tetragonal BiOI, sheet, 3 layers / LAK / ionization energy: 6.58 eV
chalcopyrite CuBS<sub>2</sub>, (110)-oriented surface, 7.0 Å film / DFT-PBEsol / average distance from each atom to its closest neighbor: 1.967 angstrom / height difference between the highest and lowest nuclei in the film: 6.283 angstrom / shortest interatomic contact: 1.795 angstrom